Task: estimate the r2SCAN+rVV10 on rescaled r2SCAN geometries result for phosphorus trapped by the nickel vacancy in nickel monosilicide (NiSi) [Pnma] (remark: not checked against measurements; the lowest interstitial has a host atom off its site, which may take a high barrier to reach; in the undisturbed crystal it would dissolve less, bind to vacancies much more strongly and perhaps move faster).
Answer: log10 of the vacancies per host atom needed to trap half of the P (100 °C) -27.4, log10 of the vacancies per host atom needed to trap half of the P (400 °C) -15.3 and log10 of the vacancies per host atom needed to trap half of the P (800 °C) -9.6